First-principles data

Formula & Space group & System & Functional & Remark & Result \\
\hline
PdPt$_3$Ge$_2$ & Pmc2$_1$ & neutral $\mathrm{V_{Pt}}$ (site 3 of 3), 24-atom cell, from the pure elements & DFT-LDA & doubtful: it includes the strain energy of another functional's geometry & ΔE$_f$ 0.6 eV \\
(010) CsH$_2$N surface & P2$_1$/m & 10.4 Å film & PBEsol+D3(BJ) & doubtful: it includes the strain energy of another functional's geometry & surface energy per unit area 0.3 J/m² \\
(101) TiNb$_2$Ru$_3$ surface & P4/mmm & 11.6 Å film & r2SCAN meta-GGA & - & electronic density of states near the Fermi level (within about 0.2 eV) 0.607 states/eV per atom \\
Cs$_2$TcF$_6$ & P$\bar{3}$m1 & $\mathrm{K_{Cs}}$, 16.7% K & HSE03+SOC & - & electronic density of states near the Fermi level (within about 0.4 eV) 0.314 states/eV per atom \\
(001) VSn surface & I4/mmm & 14.8 Å film & PET-MAD-S 1.6 (machine-learned potential) & - & surface energy per unit area 0.6 J/m² \\
Ag$_3$TiF$_7$ & R3m & - & EV93 & - & calculated maximum gap around the Fermi energy 2.023 eV; calculated HOMO-LUMO energy gap ΔE$_{HL}$ 2.023 eV \\
NiAgAl3 & I4mm & Ge substituting for Al (next to 4 Ag and 8 Al), 1 in 15 & HSE06 hybrid DFT & - & electronic density of states near the Fermi level (within about 0.4 eV) 0.309 states/eV per atom \\
B2 RhIn & - & $\mathrm{Sb_{Rh}}$, 1 in 16 & r2SCAN meta-GGA & - & a-axis length 3.236 Å; average distance from the dopant site to its 8 nearest neighbors 2.931 Å; lattice volume change on a per-atom basis 2.983 % \\
CaLaPd$_2$As$_2$ & P$\bar{3}$m1 & - & PET-OMat-S (machine-learned potential) & - & frequency of the lowest Γ-point optical mode (negative values denote imaginary frequencies) 64.64 1/cm \\
(110) CrMnAl$_2$ surface & P4mm & 6.1 Å film & vdW-DF2 & - & electronic density of states near the Fermi level (within about 0.2 eV) 0.368 states/eV per atom \\
Y2ScIrGa3SnGe & Pm & - & r2SCAN meta-GGA & - & polycrystalline transverse sound velocity 2.794 km s⁻¹; elastic Debye temperature θ$_D$ 340.2 K \\
(110) MgYScAl surface & F$\bar{4}$3m & 5.0 Å film & DFT (PBEsol) & - & calculated E$_g$ 0.0 eV \\
SrCu$_4$As$_2$ & P4$_2$/mnm & - & DFT (PBEsol) & - & electronic density of states near the Fermi level (within about 0.4 eV) 0.255 states/eV per atom \\
CsRbTeF$_6$ & P3 & neutral $\mathrm{Li_{i}}$, 27-atom cell & mBEEF & - & calculated maximum gap around the Fermi energy 2.474 eV; calculated HOMO-LUMO energy gap ΔE$_{HL}$ 1.104 eV \\
CrIr5 & P4/mmm & (110) surface, 5.7 Å film & DFT (PBEsol) & doubtful & net magnetic moment μ 0.1 μ_B/atom \\
ordered Cr$_3$Sn$_{0.25}$Si$_{0.75}$ & Fm$\bar{3}$ & - & DFT (PBEsol) & - & electronic density of states near the Fermi level (within about 0.4 eV) 0.701 states/eV per atom; isotropic shear modulus μ (Hill approximation) 144.9 GPa; isotropic Young's modulus in the Voigt–Reuss–Hill (VRH) scheme 364.2 GPa; highest zone-center phonon frequency of the computed cell 423.4 1/cm; E$_{mix}$ (ref. Cr$_3$Si and Cr$_3$Sn, both Pm$\bar{3}$n) 10.02 meV per atom; VRH Poisson's ratio 0.256 \\